Simulation summary

With r²SCAN ΔSCF, we obtain for a Zn atom (with a share of the trapped electrons; neighbours O at 2.13, 2.15, 2.17 and 2.18 Å; nearest metal In at 2.64 Å; 2.59 Å from the defect) at interstitial H (charge -1; as a hydroxyl; nearest metals Ga at 2.5 Å, Ga at 2.6 Å, Zn at 2.6 Å, Ga at 2.8 Å and Zn at 2.9 Å) in a-InGaZnO4 (cooling rate 270 K/ps) (remark: not checked against measurements; a learned potential made the glass; it may ionize in a larger cell; metals trap two of the electrons, and in HSE06 such forms are almost never as stable as charge +1; without the cell's charged background, about 0.2 eV higher per unit of positive charge) a Zn 2p XPS binding energy shift vs. the mean over Zn atoms in the defect-free film of 0.20 eV. Calculations on a surface O atom (bonded to 2 H and Al; donating an H bond to O; 0.1 Å below the adsorbate-free surface's top heavy atom) beside reacted MeSO3H (split into CH3O3S (on Al) and H (on O)) on amorphous Al2O3 bearing 7.2 OH groups per square nanometer (coverage 0.90 per nm²) with r²SCAN ΔSCF on r²SCAN+rVV10 geometries (remark: its lab check passed, but had no case like this; one small patch, and a learned potential made the glass; the surface is metastable, as it has a lower form; other products may be lower) yield an O 1s BE (vs. E_vac of the adsorbate-free surface, one-point calibration to experiment) of 539.97 eV, an O 1s binding energy shift relative to the substrate peak of 3.94 eV, an initial-state contribution to the O 1s core-level shift relative to the substrate peak of 2.57 eV and a ΔBE_final(O 1s) vs. substrate peak of 1.37 eV.